[r2SCAN and r2SCAN+rVV10] AgC2O2 (P21/c): highest infrared-active longitudinal optical mode frequency = 1622 cm^-1
[r2SCAN] KNOF2 (Pnma): highest infrared-active longitudinal optical mode frequency = 2065 cm^-1